DFT results

We ran DFT-PBEsol on a neutral Mg vacancy in SrMg3Ag2 [P6/mmm] (36-atom cell) and found that its density of states within about 0.4 eV of the Fermi energy is 0.516 states/eV per atom.

We ran HSEsol on Y2Ge3N4O3(100) surface [P-421m, tetragonal] (11.7 Å slab) and found that its theoretical energy gap is 3.30 eV.

We ran DFT-HSE06 on Mg8La(110) surface [I4/mmm, tetragonal] (6.8 Å slab) and found that its theoretical energy gap is 0.00 eV.

We ran MACE-MPA-0 (machine-learned potential) on VRuCoGa [F-43m, cubic] and found that its polycrystalline shear modulus in the Voigt-Reuss-Hill approximation is 80.69 GPa, its isotropic Young's modulus in the Voigt–Reuss–Hill (VRH) scheme is 214.8 GPa, its elastic constant C11 is 273.1 GPa, its elastic constant C12 is 180.9 GPa, its elastic constant C44 is 117.4 GPa and its polycrystalline Poisson's ratio ν (Hill average) is 0.331.

We ran N12 on Ga2BiSbO8(100) surface [Cmmm, orthorhombic] (9.7 Å slab) and found that its workfunction is 7.00 eV.

We ran DFT-r2SCAN on ordered In0.4Al0.6P(11-20) surface [R3m, rhombohedral] (8.0 Å slab) and found that its surface energy per unit area is 0.83 J/m^2.

We ran PET-OMAD-S (machine-learned potential) on neutral Ge on the Sn site (Ge_Sn) (site 1 of 2) in Sn2Si6C7Ge [Cm, monoclinic] (32-atom supercell, elemental reference states) and found that its energy of formation is -1.05 eV.

When As substituting for Se (As_Se) (site 2 of 3) in ordered BaSe1.5S0.5 [P1, triclinic] (1 of 18 replaced) is calculated with DFT-HSE06, the theoretical width of the largest electronic gap close to EF is 1.073 eV, the theoretical gap between the highest occupied and lowest unoccupied levels is 1.073 eV, the net spin magnetization integrated over the cell is 1 μB and the maximum site-projected spin moment is 0.297 μB.

When BaSrCa6Se8 [Imm2] is calculated with DFT-PBEsol, the average electron effective mass is 0.39 m_0.

When YAgS2 [P-421m, tetragonal] is calculated with DFT-r2SCAN, the atomic volume is 21.9 Å^3/atom.

When the (110) surface of CoNiCuAl3 [P4mm] (6.1 Å film) is calculated with DFT-r2SCAN, the density of states within about 0.2 eV of the Fermi energy is 0.425 states/eV per atom and the spin polarization near EF is -18.03 %.

We ran DFT-PBEsol on Bi substituting for S (Bi_S) (next to 1 Ag, 2 Y and 1 Zr) in YAgZrS4 [Imma, orthorhombic] (1 of 16 replaced) and found that its energy of substitution is 3.70 eV.

When the neutral Pd vacancy (V_Pd) in Ca2PtPdSn4 [Amm2, orthorhombic] (32 atoms per supercell) is calculated with HISS, the density of states within about 0.4 eV of the Fermi energy is 0.283 states/eV per atom.

We ran BEEF-vdW on the neutral Ga vacancy (V_Ga) in CsGaBr4 [Pnma, orthorhombic] (24 atoms per supercell) and found that its net spin magnetization integrated over the cell is 1.002 μB and its maximum site-projected spin moment is 0.373 μB.

When Rb substituting for Cs (Rb_Cs) in CsTlIn2I4 [P2/m, monoclinic] (1 of 4 replaced) is calculated with DFT-HSE06, the energy of substitution is 0.02 eV.

When NbCoGe [F-43m] is calculated with DFT-PBEsol (remark: without LO-TO splitting), the maximum zone-center phonon frequency (no LO-TO splitting) is 283 cm-1.

We ran vdW-DF-C09 on Ag substituting for Zn (Ag_Zn) (next to 2 Cu, 4 Ir and 6 Zn) in Ir2CuZn5 [I4/mmm, tetragonal] (1 of 20 replaced) and found that its density of states within about 0.4 eV of the Fermi energy is 0.329 states/eV per atom.

When the (110) surface of Hf2Nb2CN3 [P2/m] (5.3 Å film) is calculated with DFT-PBEsol, the surface energy per unit area is 2.24 J/m^2.

We ran DFT-r2SCAN on the neutral P vacancy (V_P) (site 3 of 4) in ordered GaP0.8Sb0.2 [Cm, monoclinic] (30 atoms per supercell) and found that its theoretical gap between the highest occupied and lowest unoccupied levels is 0.000 eV.

We ran DFT-r2SCAN on RbHS(11-20) surface [R3m, rhombohedral] (10.3 Å slab) and found that its surface energy per unit area is 0.21 J/m^2.

We ran DFT-r2SCAN on Cd substituting for Sb (Cd_Sb) (8-fold site) in SrMnSb2 [P4/nmm, tetragonal] (1 of 16 replaced) (remark: not the ground state; doubtful) and found that its energy of substitution is 0.50 eV.

When Li substituting for Al (Li_Al) in Co2AlSi2 [P-3m1, trigonal] (1 of 6 replaced) is calculated with DFT-r2SCAN, the density of states within about 0.4 eV of the Fermi energy is 0.404 states/eV per atom.

We ran PET-OMat-S (machine-learned potential) on the (11-20) surface of LaFe2Si [R3m] (3.9 Å film) and found that its surface energy per unit area is 1.52 J/m^2.

When MgTe [Fm-3m, cubic] is calculated with M06-SX, the theoretical energy gap is 1.29 eV. Measurements on MgTe (phase not stated) find a band gap of 3.6 eV.